Relaxed structures from a DFT study of randomly placed Ge atoms on Cu sites in Cu (Fm-3m); 5.8 per 100 lattice sites

They can include metastable forms, forms that only their symmetry keeps from distorting, and reference structures, such as a clean host or a free molecule. Many lattices were held, and may come from another functional. Learned potentials proposed many of the starting structures, and made any amorphous part.

A periodic cell (196 Cu and 12 Ge atoms), relaxed in PBEsol with the lattice free:
208
Lattice="3.5877 -8.9485 8.9816 3.5709 -7.1579 -10.7703 12.5644 5.3839 0.0118" pbc="T T T"
Cu 5.338 -7.163 -8.985
Cu 7.139 -5.405 -8.993
Cu 10.743 -5.358 -8.963
Cu 12.563 -3.598 -8.953
Cu 16.127 -3.577 -8.969
Cu 8.923 -3.557 -8.942
Cu 14.368 -1.786 -8.949
Cu 5.344 -8.954 -7.201
Cu 8.916 -8.928 -7.208
Cu 3.545 -7.186 -7.183
Cu 7.114 -7.173 -7.197
Cu 10.774 -7.147 -7.19
Cu 5.291 -5.422 -7.176
Cu 8.968 -5.39 -7.188
Cu 12.561 -5.368 -7.176
Cu 16.134 -5.366 -7.173
Cu 10.794 -3.595 -7.172
Cu 14.34 -3.587 -7.172
Cu 14.358 0.02 -7.172
Ge 7.081 -3.722 -7.106
Cu 12.586 -1.781 -7.149
Cu 5.359 -10.761 -5.412
Cu 8.914 -10.756 -5.383
Cu 7.139 -8.962 -5.406
Cu 10.766 -8.961 -5.382
Cu 5.325 -7.154 -5.387
Ge 8.961 -7.158 -5.378
Cu 12.564 -7.136 -5.385
Cu 16.14 -7.144 -5.385
Cu 3.573 -5.372 -5.385
Cu 14.349 -5.369 -5.381
Cu 10.778 -5.342 -5.383
Cu 8.987 -3.573 -5.354
Cu 12.567 -3.586 -5.371
Cu 16.116 -3.581 -5.389
Cu 7.175 -1.78 -5.379
Cu 14.354 -1.808 -5.381
Cu 12.57 0.028 -5.376
Cu 7.137 -5.407 -5.319
Cu 5.332 -3.571 -5.34
Cu 10.834 -1.776 -5.314
Cu 8.939 -12.544 -3.603
Cu 7.154 -10.759 -3.61
Cu 10.726 -10.738 -3.58
Ge 5.366 -8.951 -3.586
Cu 8.962 -8.957 -3.583
Cu 12.558 -8.91 -3.564
Cu 16.145 -8.912 -3.595
Cu 3.561 -7.173 -3.571
Cu 7.159 -7.152 -3.552
Cu 17.937 -7.165 -3.591
Cu 10.767 -7.133 -3.592
Cu 14.353 -7.136 -3.591
Cu 5.368 -5.355 -3.566
Cu 12.555 -5.366 -3.581
Cu 16.135 -5.374 -3.584
Cu 8.964 -5.346 -3.559
Cu 7.171 -3.582 -3.573
Cu 10.772 -3.581 -3.576
Cu 14.334 -3.603 -3.575
Cu 3.583 -3.543 -3.572
Cu 5.366 -1.764 -3.6
Cu 8.993 -1.782 -3.576
Cu 12.566 -1.802 -3.557
Cu 7.18 0.033 -3.597
Cu 10.765 0.024 -3.573
Ge 14.347 0.021 -3.59
Cu 12.556 1.837 -3.571
Cu 14.389 -10.74 -3.539
Cu 8.934 -14.321 -1.799
Cu 10.731 -12.553 -1.823
Cu 14.315 -12.551 -1.759
Cu 7.156 -12.537 -1.805
Cu 5.383 -10.748 -1.781
Cu 8.89 -10.741 -1.845
Cu 12.552 -10.738 -1.801
Ge 16.165 -10.727 -1.77
Cu 7.174 -8.934 -1.772
Cu 10.748 -8.875 -1.837
Cu 14.338 -8.924 -1.795
Cu 17.952 -8.917 -1.783
Cu 5.365 -7.147 -1.763
Cu 8.955 -7.138 -1.775
Cu 12.541 -7.129 -1.799
Cu 16.169 -7.123 -1.791
Cu 3.601 -5.372 -1.781
Cu 7.163 -5.374 -1.781
Cu 10.759 -5.362 -1.786
Cu 14.35 -5.346 -1.788
Cu 5.351 -3.575 -1.784
Cu 8.987 -3.587 -1.777
Cu 12.551 -3.584 -1.775
Cu 16.134 -3.579 -1.759
Cu 1.783 -3.533 -1.796
Cu 3.569 -1.76 -1.793
Ge 7.17 -1.765 -1.789
Cu 10.78 -1.787 -1.782
Cu 14.343 -1.825 -1.767
Cu 5.367 0.039 -1.787
Cu 8.995 0.032 -1.79
Cu 12.529 0.016 -1.78
Cu 10.774 1.811 -1.784
Cu 12.561 3.607 -1.79
Ge 10.662 -10.663 -0.14
Cu 7.147 -14.324 0
Cu 8.916 -12.553 -0.014
Cu 7.156 -10.731 0.008
Cu 14.376 -10.745 0.019
Cu 5.387 -8.943 0.025
Cu 8.927 -8.902 0.011
Cu 12.555 -8.928 -0.006
Cu 16.18 -8.923 0.037
Cu 3.59 -7.186 0.012
Cu 7.163 -7.147 0.012
Cu 10.747 -7.127 0.014
Ge 14.363 -7.125 0.018
Cu 17.967 -7.134 0.02
Cu 5.383 -5.368 0.009
Cu 8.964 -5.359 0.011
Cu 12.534 -5.344 0.02
Cu 16.178 -5.332 0.028
Cu 3.57 -3.555 -0.012
Cu 7.165 -3.58 0
Cu 10.76 -3.58 0.017
Cu 14.35 -3.579 0.027
Cu 1.779 -1.763 -0.003
Cu 5.356 -1.763 0.012
Cu 8.993 -1.777 0.017
Cu 12.539 -1.801 0.019
Cu 3.568 0.015 -0.008
Cu 7.183 0.037 0.02
Cu 10.758 0.011 0.013
Ge 14.355 0.008 0.042
Cu 5.373 1.8 0.02
Cu 8.983 1.784 0.018
Cu 12.549 1.817 0.008
Cu 10.785 3.573 0.011
Cu 5.316 -3.569 1.741
Cu 7.153 -12.517 1.809
Cu 5.391 -10.713 1.81
Cu 8.951 -10.731 1.799
Cu 7.179 -8.936 1.807
Cu 10.761 -8.918 1.801
Cu 14.422 -8.881 1.837
Cu 5.371 -7.166 1.799
Cu 8.968 -7.14 1.812
Cu 12.549 -7.13 1.825
Cu 16.197 -7.11 1.838
Cu 3.59 -5.383 1.816
Cu 7.168 -5.387 1.779
Cu 10.758 -5.36 1.818
Cu 14.356 -5.342 1.832
Cu 1.782 -3.567 1.807
Cu 8.978 -3.576 1.776
Cu 12.552 -3.576 1.813
Cu 16.152 -3.567 1.817
Cu 3.562 -1.774 1.779
Cu 7.177 -1.756 1.781
Cu 10.766 -1.786 1.808
Cu 14.348 -1.805 1.833
Cu 5.372 0.008 1.776
Cu 8.979 0.009 1.807
Cu 12.543 0.005 1.825
Cu 10.779 1.791 1.807
Ge 12.698 -10.646 1.896
Ge 7.079 -3.579 3.505
Cu 5.39 -12.488 3.592
Cu 7.176 -10.714 3.596
Cu 5.388 -8.937 3.593
Cu 8.978 -8.943 3.585
Cu 12.568 -8.891 3.641
Cu 3.58 -7.173 3.591
Cu 7.175 -7.166 3.595
Cu 10.757 -7.142 3.599
Cu 14.373 -7.125 3.633
Cu 5.353 -5.402 3.585
Cu 8.971 -5.36 3.601
Cu 12.565 -5.363 3.605
Cu 16.153 -5.337 3.614
Cu 3.564 -3.582 3.574
Cu 10.791 -3.576 3.591
Cu 14.35 -3.572 3.604
Cu 8.991 -1.784 3.592
Cu 12.56 -1.782 3.602
Cu 10.77 0.001 3.594
Cu 14.354 0.003 3.609
Cu 5.381 -10.696 5.386
Cu 7.18 -8.933 5.388
Cu 5.377 -7.162 5.381
Cu 8.966 -7.166 5.384
Cu 12.572 -7.136 5.405
Cu 3.579 -5.385 5.371
Cu 7.165 -5.381 5.395
Cu 10.796 -5.391 5.4
Cu 14.358 -5.348 5.402
Cu 12.578 -3.575 5.389
Cu 16.143 -3.558 5.394
Cu 10.803 -1.759 5.396
Cu 14.351 -1.782 5.388
Ge 9.059 -3.584 5.486
Cu 5.371 -8.935 7.178
Cu 3.581 -7.168 7.17
Cu 7.165 -7.162 7.178
Cu 10.772 -7.144 7.2
Cu 8.974 -5.405 7.21
Cu 12.57 -5.382 7.191
Cu 14.369 -3.565 7.177
Cu 3.59 -8.948 8.972

A periodic cell (196 Cu and 12 Ge atoms), relaxed in PBEsol with the lattice free:
208
Lattice="3.5961 -7.1706 -10.7537 -10.7487 3.5873 -7.1572 7.1746 10.7597 -3.5929" pbc="T T T"
Cu 0.032 7.16 -21.479
Cu -1.725 3.615 -19.744
Cu 0.045 5.39 -19.708
Ge -3.606 3.605 -17.971
Cu -5.334 -1.79 -17.911
Cu -3.514 0 -17.884
Cu -1.731 1.806 -17.911
Cu 0.071 3.601 -17.936
Cu -1.742 5.396 -17.916
Cu 1.833 5.394 -17.933
Cu 0.037 7.162 -17.944
Cu 3.544 1.799 -16.151
Cu -5.342 -3.572 -16.13
Cu -7.142 -1.794 -16.117
Cu -3.551 -1.787 -16.124
Cu -5.346 -0.005 -16.1
Cu -1.755 0.001 -16.118
Cu -3.552 1.798 -16.1
Cu 0.061 1.781 -16.121
Cu 1.826 3.599 -16.125
Cu 5.355 3.586 -16.14
Cu -3.565 5.388 -16.109
Cu 0.065 5.406 -16.121
Cu 3.598 5.376 -16.129
Cu -1.78 7.175 -16.13
Cu 1.849 7.165 -16.13
Ge 0.039 8.955 -16.142
Ge -1.663 3.596 -16.021
Cu 3.536 -0.016 -14.361
Cu -3.573 -3.585 -14.337
Ge -0.009 -3.597 -14.338
Cu -5.326 -1.792 -14.344
Cu -1.79 -1.78 -14.335
Cu 1.798 -1.789 -14.33
Cu -7.147 0.013 -14.339
Cu -3.55 0.005 -14.329
Cu 0.013 0.004 -14.323
Cu -5.343 1.793 -14.324
Cu -1.761 1.774 -14.296
Cu 1.781 1.793 -14.311
Ge 5.279 1.816 -14.268
Cu -3.561 3.596 -14.289
Cu 0.076 3.602 -14.265
Cu 3.548 3.62 -14.316
Cu 7.171 3.591 -14.328
Cu -5.352 5.388 -14.327
Cu -1.764 5.417 -14.3
Cu 1.813 5.403 -14.316
Cu 5.37 5.384 -14.33
Cu -3.561 7.175 -14.336
Cu 0.029 7.17 -14.311
Cu 3.598 7.168 -14.325
Cu -1.783 8.96 -14.326
Cu 1.838 8.964 -14.317
Cu 3.564 -1.788 -12.55
Cu 5.344 -0.005 -12.578
Cu -7.133 1.789 -12.553
Cu -1.786 10.738 -12.552
Cu -0.029 -5.395 -12.523
Cu -1.814 -3.593 -12.521
Cu 1.772 -3.586 -12.523
Cu -3.548 -1.791 -12.534
Cu -0.017 -1.789 -12.513
Cu -5.331 0.01 -12.539
Cu -1.776 -0.005 -12.526
Cu 1.757 -0.009 -12.535
Cu -3.555 1.791 -12.533
Cu 0.008 1.795 -12.515
Cu 3.521 1.813 -12.485
Cu 7.182 1.822 -12.535
Cu -5.338 3.59 -12.537
Cu -1.77 3.597 -12.513
Cu 1.802 3.606 -12.503
Cu 5.366 3.618 -12.51
Cu 8.975 3.576 -12.548
Cu -3.559 5.389 -12.536
Cu 0.015 5.398 -12.521
Cu 3.584 5.39 -12.524
Cu 7.168 5.367 -12.545
Cu -5.328 7.161 -12.547
Cu -1.774 7.179 -12.533
Cu 1.809 7.18 -12.525
Cu 5.377 7.161 -12.536
Cu -3.547 8.96 -12.549
Cu 0.015 8.951 -12.53
Cu 3.601 8.958 -12.536
Cu -7.149 -0.012 -10.753
Cu -8.963 1.763 -10.761
Cu -5.338 1.794 -10.765
Cu -7.131 3.614 -10.752
Cu -5.34 5.386 -10.753
Cu 8.965 5.376 -10.788
Cu -3.568 7.184 -10.751
Cu 7.178 7.156 -10.772
Cu 1.798 8.966 -10.754
Cu -3.547 10.761 -10.758
Cu 1.762 -5.397 -10.718
Cu -0.019 -3.6 -10.72
Cu 3.583 -3.609 -10.744
Cu -1.795 -1.803 -10.731
Cu 1.763 -1.829 -10.737
Cu 5.383 -1.815 -10.709
Cu -3.568 -0.003 -10.737
Cu -0.023 -0.007 -10.73
Ge 3.557 -0.003 -10.732
Cu -1.787 1.795 -10.741
Cu 1.748 1.816 -10.716
Cu 5.368 1.848 -10.721
Cu -3.563 3.593 -10.75
Cu -0.002 3.601 -10.736
Cu 3.58 3.617 -10.729
Cu 7.186 3.603 -10.748
Cu -1.79 5.393 -10.747
Cu 1.786 5.394 -10.738
Cu 5.384 5.38 -10.748
Cu 0 7.179 -10.745
Cu 3.591 7.169 -10.748
Cu -5.329 8.98 -10.748
Cu -1.786 8.969 -10.748
Cu 0.007 10.743 -10.747
Cu -1.785 12.553 -10.738
Cu 1.794 -3.598 -8.959
Cu -0.009 -1.806 -8.951
Cu -5.349 -0.017 -8.955
Cu -1.795 -0.007 -8.951
Cu 1.767 -0.012 -8.954
Ge -7.151 1.791 -8.958
Cu -3.56 1.793 -8.959
Cu -0.018 1.798 -8.954
Cu -5.332 3.604 -8.965
Cu -1.791 3.593 -8.965
Cu 1.785 3.6 -8.953
Cu 5.394 3.596 -8.953
Cu -7.107 5.39 -8.953
Cu -3.568 5.391 -8.964
Cu -0.011 5.39 -8.963
Cu 3.588 5.376 -8.979
Cu 7.171 5.376 -8.974
Cu -5.329 7.191 -8.957
Cu -1.789 7.179 -8.964
Cu 1.785 7.174 -8.976
Cu 5.392 7.161 -8.986
Cu 8.964 7.157 -8.986
Cu -7.093 9.01 -8.968
Cu -3.562 8.974 -8.957
Cu -0.006 8.966 -8.976
Cu 3.592 8.961 -9
Cu -1.772 10.762 -8.966
Cu 1.791 10.757 -8.985
Cu 0.011 12.554 -8.964
Cu 3.589 -1.817 -8.94
Cu 5.379 0.005 -8.912
Cu 3.582 1.811 -8.943
Cu -8.948 3.577 -8.947
Cu -1.788 -1.806 -7.173
Cu 1.8 -1.82 -7.196
Cu -3.582 -0.005 -7.176
Cu -0.018 -0.004 -7.191
Cu 3.603 0.001 -7.164
Cu -5.359 1.794 -7.163
Cu -1.792 1.794 -7.176
Cu 1.787 1.809 -7.201
Cu -7.153 3.61 -7.152
Cu -3.573 3.589 -7.183
Cu -0.013 3.596 -7.185
Cu 3.593 3.574 -7.195
Cu -5.347 5.383 -7.163
Cu -1.8 5.384 -7.181
Cu 1.768 5.392 -7.194
Cu 5.403 5.381 -7.195
Cu -3.573 7.179 -7.171
Cu -0.013 7.18 -7.184
Cu 3.592 7.164 -7.237
Cu 7.189 7.16 -7.193
Cu 5.433 8.946 -7.244
Cu -1.789 8.964 -7.182
Cu 1.771 8.967 -7.221
Cu -0.003 10.754 -7.181
Cu 3.574 10.765 -7.223
Cu 1.769 12.525 -7.179
Ge 3.642 8.966 -5.486
Cu 0.006 -1.822 -5.417
Cu -1.806 -0.007 -5.401
Ge 1.788 0.003 -5.388
Cu -3.593 1.78 -5.412
Cu -0.012 1.813 -5.405
Cu 3.612 1.805 -5.389
Cu -5.384 3.586 -5.391
Cu -1.784 3.589 -5.403
Cu 1.771 3.581 -5.407
Cu -3.575 5.395 -5.386
Cu -0.028 5.383 -5.393
Ge 3.594 5.358 -5.401
Cu -1.805 7.165 -5.386
Cu 1.751 7.194 -5.411
Cu 5.433 7.161 -5.395
Cu 7.184 8.952 -5.393
Cu 5.348 10.73 -5.393
Cu -0.013 -0.025 -3.606
Cu -1.811 1.775 -3.625
Cu 1.807 1.812 -3.572
Cu -0.003 3.596 -3.596
Cu 3.635 3.575 -3.603
Cu 1.782 5.4 -3.623
Cu 3.596 7.208 -3.601
Cu 5.419 8.972 -3.58
Ge -0.083 1.724 -1.79
Ge 1.89 3.678 -1.794

A periodic cell (196 Cu and 12 Ge atoms), relaxed in PBEsol with the lattice free:
208
Lattice="0.0046 7.1777 10.8042 0.0025 -10.7447 7.1884 14.2946 0.0006 0.0059" pbc="T T T"
Cu 0.017 -1.788 1.788
Cu 3.593 -1.783 1.791
Cu 7.135 -1.785 1.798
Ge 10.703 -1.788 1.804
Cu 1.8 0.003 1.795
Cu 5.37 0.01 1.799
Cu 8.913 0.018 1.801
Cu 12.52 0.011 1.802
Cu 12.509 -5.36 3.6
Cu 0.005 -3.577 3.572
Cu 3.584 -3.572 3.557
Cu 7.145 -3.578 3.583
Cu 10.712 -3.585 3.61
Cu 1.823 -1.78 3.565
Cu 5.371 -1.784 3.584
Cu 8.906 -1.788 3.611
Cu 12.5 -1.783 3.61
Cu 0.004 0.001 3.588
Cu 3.591 0.008 3.582
Cu 7.143 0.014 3.59
Cu 10.714 0.013 3.624
Cu 1.822 1.771 3.598
Cu 5.369 1.804 3.595
Cu 8.936 1.781 3.635
Cu 12.488 1.762 3.619
Cu 5.319 -7.163 5.312
Cu 8.946 -7.164 5.349
Cu 3.577 -5.367 5.33
Cu 1.785 -7.168 5.353
Cu 12.507 -7.165 5.379
Cu 7.138 -5.352 5.357
Cu 10.714 -5.368 5.384
Cu 14.293 -5.374 5.366
Cu 1.802 -3.589 5.352
Cu 5.372 -3.582 5.357
Cu 8.923 -3.587 5.387
Cu 12.481 -3.584 5.386
Ge 0.012 -1.762 5.385
Cu 3.608 -1.766 5.365
Cu 7.136 -1.797 5.38
Cu 10.685 -1.789 5.408
Cu 1.832 0.025 5.382
Cu 5.361 0.012 5.37
Cu 8.91 0.004 5.384
Cu 12.482 0.01 5.416
Cu 3.6 1.796 5.398
Cu 7.137 1.809 5.396
Cu 10.712 1.789 5.417
Cu 1.822 3.578 5.445
Cu 8.938 3.602 5.429
Cu 0.004 1.753 5.469
Cu 12.492 3.585 5.465
Ge 7.104 -7.17 7.098
Cu 1.771 -5.364 7.147
Cu 7.092 0.009 7.141
Cu 14.293 -10.737 7.198
Cu 1.764 -8.975 7.185
Cu 5.352 -8.997 7.184
Cu 12.512 -8.955 7.185
Cu 8.95 -8.95 7.18
Ge 3.543 -7.183 7.192
Cu 10.76 -7.162 7.174
Cu 14.277 -7.179 7.154
Cu 8.95 -5.37 7.179
Cu 12.482 -5.356 7.153
Cu 5.366 -5.34 7.184
Ge 3.582 -3.55 7.183
Cu 7.164 -3.577 7.19
Cu 10.704 -3.575 7.191
Cu 14.273 -3.523 7.153
Cu 1.808 -1.767 7.199
Cu 5.388 -1.779 7.188
Cu 8.914 -1.808 7.169
Cu 12.465 -1.773 7.22
Cu 3.621 0.021 7.182
Cu 10.706 0.007 7.18
Cu 14.281 0.01 7.226
Cu 1.815 1.807 7.203
Cu 5.369 1.813 7.197
Cu 8.915 1.824 7.176
Cu 12.492 1.787 7.225
Cu 0.009 3.566 7.229
Cu 3.594 3.59 7.209
Cu 7.142 3.605 7.201
Cu 10.712 3.585 7.22
Ge 14.278 -5.278 8.916
Ge 8.839 0.005 8.921
Cu 0.006 -8.987 8.974
Cu 3.578 -8.959 9.003
Cu 10.753 -8.951 8.998
Cu 7.142 -8.94 8.997
Cu 1.756 -7.162 9.003
Cu 5.357 -7.151 9.018
Cu 12.538 -7.163 8.994
Cu 3.585 -5.374 9.038
Cu 7.151 -5.368 9.004
Cu 10.743 -5.343 9.005
Cu 1.811 -3.566 9.02
Cu 5.384 -3.594 9.024
Cu 8.936 -3.585 9.003
Cu 12.473 -3.539 8.998
Cu 3.614 -1.785 9.033
Cu 7.122 -1.816 9.007
Cu 10.7 -1.786 9.003
Cu 14.289 -1.784 9.024
Ge 1.813 0.011 9.015
Cu 5.372 0.011 9.006
Cu 12.507 0.008 9.008
Cu 3.611 1.821 9.01
Cu 7.12 1.832 9.002
Cu 10.704 1.798 9.005
Cu 14.294 1.792 9.021
Cu 1.823 3.587 9.013
Cu 5.367 3.605 9.007
Cu 8.926 3.605 9.001
Cu 12.481 3.565 9.012
Ge 0.008 5.381 8.998
Cu 3.601 5.385 9
Cu 7.147 5.388 8.995
Cu 10.7 5.389 8.991
Ge 9.018 -7.152 9.077
Cu 3.587 -7.157 10.812
Cu 7.148 -7.149 10.832
Cu 1.793 -5.369 10.819
Cu 5.377 -5.367 10.808
Cu 8.942 -5.336 10.837
Cu 12.521 -5.349 10.817
Cu 0.01 -3.552 10.823
Cu 3.583 -3.586 10.828
Cu 7.156 -3.581 10.808
Cu 10.729 -3.583 10.817
Cu 1.804 -1.797 10.836
Cu 5.368 -1.797 10.817
Cu 8.927 -1.789 10.821
Cu 12.529 -1.806 10.826
Cu 0.01 0.009 10.833
Cu 3.602 0.012 10.831
Cu 7.126 0.009 10.824
Cu 1.804 1.817 10.824
Cu 5.37 1.809 10.813
Cu 8.921 1.803 10.812
Cu 12.533 1.826 10.821
Cu 0.01 3.577 10.813
Cu 3.591 3.599 10.808
Cu 7.151 3.598 10.801
Cu 10.713 3.586 10.79
Cu 1.82 5.383 10.819
Cu 5.375 5.392 10.802
Cu 8.911 5.388 10.783
Cu 12.503 5.381 10.801
Cu 3.583 7.163 10.802
Cu 7.155 7.173 10.801
Ge 14.292 -7.252 10.898
Cu 10.768 -7.147 10.86
Ge 10.799 0.013 10.899
Cu 5.365 -7.146 12.591
Cu 0.008 -5.361 12.624
Cu 3.582 -5.365 12.598
Cu 7.153 -5.356 12.605
Cu 10.732 -5.353 12.616
Cu 1.794 -3.581 12.607
Cu 5.368 -3.581 12.605
Cu 8.941 -3.569 12.61
Cu 12.518 -3.58 12.623
Cu 0.011 -1.792 12.615
Cu 3.587 -1.79 12.602
Cu 7.153 -1.794 12.602
Cu 10.725 -1.807 12.638
Cu 1.793 0.011 12.614
Cu 5.37 0.005 12.599
Cu 8.927 0.007 12.639
Cu 0.013 1.813 12.609
Cu 3.588 1.805 12.593
Cu 7.152 1.806 12.596
Cu 10.721 1.817 12.637
Cu 1.802 3.599 12.594
Cu 5.375 3.605 12.593
Cu 8.916 3.582 12.598
Cu 12.524 3.59 12.609
Cu 12.563 0.012 12.665
Cu 1.821 -5.366 14.387
Cu 5.367 -5.36 14.387
Cu 8.935 -5.354 14.398
Cu 12.495 -5.366 14.399
Cu 0.011 -3.565 14.389
Cu 3.582 -3.577 14.387
Cu 7.151 -3.577 14.393
Cu 10.724 -3.569 14.407
Cu 1.799 -1.791 14.389
Cu 5.364 -1.792 14.382
Cu 8.933 -1.789 14.398
Cu 12.516 -1.791 14.407
Cu 0.019 0.007 14.404
Cu 3.572 0.007 14.352
Cu 7.145 0.007 14.373
Cu 10.731 0.008 14.413
Cu 1.797 1.812 14.379
Cu 5.368 1.81 14.371
Cu 8.931 1.808 14.397
Cu 1.814 -3.561 16.191
Cu 5.369 -3.574 16.182
Cu 8.93 -3.561 16.193
Cu 12.495 -3.553 16.195
Cu 0.012 -1.771 16.178
Cu 3.58 -1.801 16.168
Cu 7.14 -1.795 16.16
Cu 10.723 -1.776 16.191
Cu 10.719 -3.55 17.978
